Calculated properties

## NaZnP [P4/nmm], Li substituting for Zn, under +3% of biaxial strain in the (001) plane, 1 in 8
r²SCAN+D3(BJ)-ATM results
theoretical largest spacing between adjacent energy levels near the Fermi level: 1.032 eV
theoretical E_LUMO − E_HOMO: 0.000 eV

## Al2Se2ClBr [Pmm2], -1.2% biaxial strain in the (001) plane, indexed on the ordered cell
PBE results
theoretical largest spacing between adjacent energy levels near the Fermi level: 1.081 eV
theoretical E_LUMO − E_HOMO: 1.081 eV

## YAl2N3 [P-3m1]
LDA results
theoretical largest spacing between adjacent energy levels near the Fermi level: 0.562 eV
theoretical E_LUMO − E_HOMO: 0.562 eV

## GaAl2F9 [Cmmm], O substituting for F (site 4 of 4), 1 in 18
r2SCAN results
theoretical largest spacing between adjacent energy levels near the Fermi level: 3.656 eV
theoretical E_LUMO − E_HOMO: 2.088 eV

## Ge5Si7 [P1], substitutional aluminum impurity at the germanium site (site 5 of 5), 1/10 substitution
PBEsol results
theoretical largest spacing between adjacent energy levels near the Fermi level: 0.263 eV
theoretical E_LUMO − E_HOMO: 0.000 eV

## SnS2 (tin(IV) sulfide) [Fd-3m]
LDA results
theoretical largest spacing between adjacent energy levels near the Fermi level: 0.972 eV
theoretical E_LUMO − E_HOMO: 0.972 eV
experiment: SnS2 (P-3m1): band gap 2.2 eV (n-type)

## MgHg2Zn3S6 [Cm], substitutional cadmium impurity at the zinc site (site 3 of 3), 1/6 substitution
HSE06@PBE results
theoretical largest spacing between adjacent energy levels near the Fermi level: 1.945 eV
theoretical E_LUMO − E_HOMO: 1.945 eV

## InGa5N6 [Cm], neutral indium-on-gallium antisite (site 5 of 5), supercell size: 36 atoms
HSE06@PBE results
theoretical largest spacing between adjacent energy levels near the Fermi level: 2.400 eV
theoretical E_LUMO − E_HOMO: 2.400 eV